DFT results

cubic Co1 Mo1 Si1(1 1 0) surface in F-43m, No. 216, 9.8 Å thin film
functional: DFT-PBEsol
WF: 4.75 eV

monoclinic ordered Ta0.5Nb0.5C in C2/m, No. 12
functional: PET-OMat-S (machine-learned potential)
remark: without LO-TO splitting
top zone-centre optical mode: 648 cm-1

In5P2AsSb2 in Cm, neutral Sb vacancy (site 1 of 2), 30-atom cell, from the pure elements
functional: DFT (LDA)
remark: doubtful: it includes the strain energy of another functional's geometry
defect formation energy: 2.05 eV

Sr2TiTaO6 in P4/mmm
functional: MACE-MPA-0 (machine-learned potential)
volume per atom: 12.9 Å3/atom

Sc2GaAl3N6 in C2/m
functional: PET-OMat-S (machine-learned potential)
E_f: -1.24 eV per atom

antifluorite Mg2Sn in Fm-3m, (111) surface, 7.8 Å film
functional: DFT-PBEsol
conduction band minimum below the vacuum level: 3.11 eV

CeFeNiSi in Cmcm
functional: DFT-PBE
a-axis lattice constant: 3.979 Å
lattice constant b: 16.48 Å
c: 3.983 Å
crystallographic density D_x: 7.192 g/cm³
mean nearest-neighbour (NN) spacing: 2.480 Å
shortest interatomic distance d_min: 2.273 Å

trigonal ordered InTe0.25Se0.5S0.25 in P3m1, No. 156, neutral sulfur antisite on the tellurium site (STe), pure-element reservoirs, 32-atom supercell
functional: r²SCAN+rVV10
remark: doubtful: it includes the strain energy of another functional's geometry
defect formation energy: -0.79 eV